DFT results

[harmonic transition-state theory on rev-vdW-DF2] bond scission of adsorbed HCHO that gives CH2* and O* on molybdenum (111) (remark: this method missed its lab check on barriers): log10(kf/s⁻¹) at 200 °C = 7.4, log10(kf/s⁻¹) at 300 °C = 8.4, log10(kf/s⁻¹) at 400 °C = 9.1, log10 of the site-normalized backward rate constant in s⁻¹ at unit coverages, 300 °C = -1.0, log10 of the probability of reaction per surface impingement from the gas at 300 °C = 0.0
[HSE06 on r²SCAN geometries] a-InGaZnO4 obtained at a quenching rate of 270 K ps⁻¹, O atom (bonded to 3 In and 1 Zn; 3.03 Å from the defect) at interstitial H (charge -1; as H on metal; nearest metals In at 1.8 Å, Zn at 2.0 Å, Zn at 2.5 Å, Ga at 3.2 Å and Zn at 3.2 Å) (remark: such values missed their lab check; a learned potential made the glass; usually not the lowest form at this charge; includes a lasting rearrangement of the glass): C_Q(¹⁷O) = 2.87 MHz
[B2GP-PLYP-D3(BJ)//ωB97X-D3(BJ)] gas-phase dissociation TaCl3(OEt) → TaCl2(OEt) + Cl (remark: not checked against measurements): bond cleavage energy at 0 K = 4.33 eV
[rev-vdW-DF2 with HSE06 band edges] diamond (C), antimony on a lattice site, with the pure elements as reservoirs (remark: not converged with the cell's size; not checked against measurements): formation energy (EF = Eg/2) = 14.98 eV, defect charge state q (EF at midgap) = 1 e
[r²SCAN] interstitial hydrogen in amorphous indium gallium zinc oxide (In:Ga:Zn = 2:1:3), charge 0, with H bonded to Zn at 1.70 Å, In at 2.02 Å, and 2.28 Å from the nearest O (remark: a learned potential made the glass): QTAIM charge of H = -0.22 e
[harmonic transition-state theory on r²SCAN+rVV10//rev-vdW-DF2] the reaction CCHCHCO* → CHCHC* + CO* on Ru(10-11) (remark: the same calculation in rev-vdW-DF2 missed its lab check on barriers): log10(kf/s⁻¹) at 200 °C = 5.6, log10(kf/s⁻¹) at 300 °C = 7.1, log10(kf/s⁻¹) at 400 °C = 8.1, log10 of the site-normalized backward rate constant in s⁻¹ at unit coverages, 300 °C = 0.9
[r²SCAN] 4H-SiC [P63mc], rhodium interstitial, net spin 2 μB at charge +1 and 1 μB at charge 0, in a metastable form at charge +1 (remark: a lower electronic state was found; such energies were too low in their lab check): photon energy of vertical emission on electron capture at charge +1, if radiative = 1.54 eV, vertical electron photoionization energy of the defect in charge state 0 = 2.52 eV, vertical transition energy for radiative hole capture, initial charge state 0 = 0.08 eV, E_opt (vertical), hole photoionization to the valence band from charge +1 = 1.06 eV
[HSE] Si, tin–carbon complex (Sn_Si–C_i), in its lowest form at each charge: relaxation volume for q = +1, EF at the VBM = 20.4 Å3, relaxation volume in charge state +1 with the Fermi level at the conduction band minimum = 17.6 Å3, lower bound over defect orientations of the formation energy change per unit tensile biaxial strain in the (001) plane, charge +1, Fermi level at VBM = -234 meV/%, max. slope of formation energy vs. (001) biaxial tensile strain across orientational variants of the defect, q = +1, EF = VBM = -2 meV/%, strain derivative of the defect formation energy for uniaxial stress along [110] (tensile strain positive), charge state +1, EF at the VBM, minimum over defect orientations = -145 meV/%, strain coefficient of the formation energy (tension positive) for uniaxial loading along [110] with free lateral relaxation, most positive over orientations, charge +1, Fermi level at EV = 60 meV/%
[HSE] α-Ga2O3 [R-3c], lithium interstitial, charge +1: d(Li–O) for the 6 closest O atoms = 2.01 Å, stretching force constant between lithium and each of its 6 nearest oxygen atoms = 0.5 eV/Å², d(Li–Ga) for the 2 closest Ga atoms = 2.22 Å, stretching force constant between lithium and each of its 2 nearest gallium atoms = 5.8 eV/Å²
[ωB97M-V//r²SCAN+rVV10 with a CCSD(T) cluster correction] hydroxylated α-cristobalite SiO2(101) with 4.9 single silanols per nm², reaction O-BCl2* + NH3 → O-BCl(NH2)* + HCl (co-reactant's ligand exchange; following O-H* + BCl3 → O-BCl2* + HCl; the grafted B is bonded to one O of the surface), 1.63 nm² cell (remark: not checked against measurements): pre-reaction adsorption energy, negative when bound = -1.50 eV
[HSE] O_i in a-In-Ga-O (In:Ga = 1:1), at a site where it rests at charge 0 as a peroxide ion, with O bonded to Ga at 1.90 Å, In at 2.18 Å, In at 2.53 Å, and O bonded to In at 2.13 Å, In at 2.43 Å (remark: a learned potential made the glass; not checked against measurements, and a related check on crystals missed; the RPA puts such levels lower in energy; one site in one model): (0/2-) transition level below the conduction band = 0.95 eV
[r²SCAN+rVV10] wurtzite AlN, (0001) film at -3% biaxial strain, single domain (remark: not checked against measurements): piezoelectric constant e33 = 1.03 C m⁻², piezoelectric constant e31 = -0.77 C m⁻², piezoelectric constant e15 = -0.53 C m⁻², thin-film piezoelectric stress constant e31,f (clamped) = -1.01 C m⁻²
[rev-vdW-DF2//r²SCAN+rVV10] H2S adsorbate on an unpassivated Si0.5Ge0.5(100) substrate, p(2×2) buckled-dimer reconstruction, coverage 0.82 per nm², reacted: split into SH (on Si) and H (on Ge), 1 S-H bond opened (remark: the same calculation in r2SCAN+rVV10 missed its lab check; one random arrangement of the alloy; other products may be lower): energy of reactive adsorption from the gas phase, negative for exothermic adsorption = -1.82 eV
[r²SCAN-D4/SMD//B3LYP-D4] breaking of the Si-N bond in a cluster model of SiCN, Si(CH3)(NH2)2-NHSiH3, on reaction with H3PO4 in the aqueous phase, 3 further explicit waters, etchant at 1 mol/L, associative path (remark: this method missed its lab check; probably overstates the barrier, as another protonated group would leave first; ωB97M-V's Si-N barriers are far below those from measured etch rates): overall free-energy barrier ΔG‡ (25 °C, largest climb from the reactants or any earlier minimum) = 46.7 kJ/mol, lg(k/s⁻¹) per bond from Eyring theory at 25 °C and c(etchant) = 1 mol/L = 4.6
[r²SCAN] hexagonal La2O3, lanthanum-site manganese, net spin 3 μB at charge +1 and 4 μB at charge 0, in a metastable form at charge +1 (remark: one charge is never the lowest (negative U); may be a broken-symmetry spin state): mass-weighted lattice relaxation ΔQ between the +1 and 0 charge states = 7.59 amu^½ Å, largest atom displacement on changing charge state, +1/0 = 0.84 Å
[PBEsol + transition-state theory with r²SCAN vibrations] Al3Ta [I4/mmm], interstitial tantalum, D022 structure (remark: the same calculation in r2SCAN missed its lab check on diffusion in compounds; its lowest form is Ta on Al's site plus Al interstitial): log10 D_defect (cm²/s) at 300 °C, in-plane (⊥ c) = -21.2